Simulation summary

When C3H12BN (trimethylamine borane) (R3m, #160) (under 3 GPa) is calculated with SCAN+rVV10, the conduction-band effective mass is 1.39 mₑ.
We ran OFR2 on Mg3Pb4S3Se4 (R3m, #160) and found that its conduction-band effective mass is 0.32 mₑ.
When CClN (Pmmn, #59) (lattice parameters set to CBrN values) is calculated with rev-vdW-DF2, the conduction-band effective mass is 0.79 mₑ.
We ran PBEsol on K3VTe4 (I-43m, #217) and found that its conduction-band effective mass is 0.65 mₑ.
We ran PBEsol on SrAg2GeS4 (Pmn21, #31) (+3% (100) biaxial strain) and found that its conduction-band effective mass is 0.20 mₑ.
When La3O4At (P4/mmm) is calculated with r2SCAN, the conduction-band effective mass is 1.41 mₑ.
When Pb2SeBr2 (R-3m, #166) (under uniaxial strain of -1.2% in the [1-100] direction) is calculated with LDA, the conduction-band effective mass is 0.26 mₑ.
When TiSn4S4Se6 (P3m1, #156) is calculated with rev-vdW-DF2 (remark: doubtful), the conduction-band effective mass is 0.72 mₑ.